## B at the (11-24)[1-100] symmetric tilt grain boundary in hcp Ru, interstitial, 1.55 solute atoms per nm²
r2SCAN meta-GGA results
minimum B-Ru distance: 2.16 Å
Bader charge of the B solute: -0.15 e
GB expansion along the plane normal, referenced to the clean GB: 0.05 Å

## interstitial B at the Σ5 (310)[001] symmetric tilt grain boundary in CsCl-type RuAl, 1.18 solute atoms per nm²
r2SCAN meta-GGA results
minimum B-Ru distance: 2.05 Å
minimum B-Al distance: 2.33 Å
Bader charge of the B solute: -0.23 e
GB expansion along the plane normal, referenced to the clean GB: 0.05 Å